{"formula": "thermal ALD of CoSi2 on Co/Si-terminated CoSi2(110) from Co(EtCp)2, then Si2Cl6, then H2", "case": "doses: 10 Pa for 2 s then 100 Pa for 10 s then 100 Pa for 10 s, with 5 s purges", "xc": "a mean-field microkinetic model on rev-vdW-DF2 (worse than guessing on published processes)", "remark": "this model missed its lab check; growth from the precursor alone may be false; the model has no sink for the precursor's carbon, so any that stays limits growth; no growth of CoSi2, with solid SiC favoured; that may be false, as this functional puts deposition too far uphill", "net Co deposition per ALD cycle at 200 °C [atoms/nm²]": 0.0071, "net Si deposition per ALD cycle at 200 °C [atoms/nm²]": 0.0052}
{"formula": "thermal ALD of Co on Co(0001) from Co(tmeda)Cl2, then chd", "case": "doses: 10 Pa for 2 s then 100 Pa for 10 s, with 5 s purges, chd: 1,3-cyclohexadiene, tmeda: tetramethylethylenediamine", "xc": "a mean-field microkinetic model on r²SCAN+rVV10//rev-vdW-DF2 (worse than guessing on published processes)", "remark": "this model missed its lab check; the model has no sink for the precursor's carbon, so any that stays limits growth; saturation is unsure, as dense layers rebuild the surface; no growth of Co; that may be false, as this functional puts deposition too far uphill", "net Co deposition per ALD cycle at 300 °C [atoms/nm²]": 0.00, "net Co deposition per ALD cycle at 400 °C [atoms/nm²]": 0.086}